When the reaction AlCl3(g) → AlCl2* + Cl* (dissociative adsorption; AlCl2 goes to the N rest atom and Cl to the Ga adatom) at an adatom and the nearest rest atom (bare Ga and bare N) on clean GaN(000-1)-2×2 with Ga adatoms (1.05 nm² cell) is calculated with r2SCAN+rVV10, the interatomic distance of the newly created Al-N bond in the reaction product is 1.90 Å and the interatomic distance of the newly created Cl-Ga bond in the reaction product is 2.13 Å.
When the reaction N-H* + AlMe2Cl → N-AlMeCl* + CH4 (first ligand exchange) on AlN (10-10) surface, NH2:Al = 1:1 and H:N = 1:1 in the top layer, NH2 on Al and H on N (0.93 nm² surface cell) is calculated with r2SCAN+rVV10, the interatomic distance of the newly created Al-N bond in the reaction product is 1.81 Å.